First-principles data

Calculations on AlInIr2Ti2Mg2 in P-4m2 (ε_biax = -1% in the (001) plane) with MVS yield a direction-averaged hole mass m_h (harmonic mean) of 0.685 m0 and a median energy of optical excitations of 2.791 eV.
Calculations on Sc4SiO8 in C2/m with r2SCAN yield a direction-averaged hole mass m_h (harmonic mean) of 1.958 m0.
Calculations on ZnHg2MgTe4 in Pmm2 ([001] axis strained by -3%, remaining dimensions unchanged) with PBEsol yield a direction-averaged hole mass m_h (harmonic mean) of 0.109 m0, a strain-induced change in total energy of 5.060 meV atom⁻¹ and a uniaxial stress (tension positive) of -1.641 GPa.
With LDA, we obtain for C4H7I2NS2 in Cc (remark: doubtful) a direction-averaged hole mass m_h (harmonic mean) of 3.495 m0.